First-principles data

Pt₃Au on Ir(111) at 400 °C and 10000 Pa by RPBE (remark: counted from water less hydrogen) -> energy of O(ads) 1.93 eV
Mg3ZnO4 (space group Pm-3m) by an optimally tuned hybrid (PBE-based, with a spin-orbit correction) -> computed energy difference ΔE_g between the smallest direct and fundamental band gaps using the optimally tuned (OT) hybrid 1.04 eV